Computed values

an As vacancy near the interface of Al2O3 on As-terminated GaAs(001), 3.6 Å into the GaAs from interface 1, the upper As-terminated (001) face of GaAs against Al2O3, at a site bonded to 4 Ga by HISS (remark: one site in one model; the defect moves or rebonds away from this site; not converged with the cell's size; the same calculation in HSE06 missed its lab check) -> transition level above valence band of GaAs (-1/-3) 1.36 eV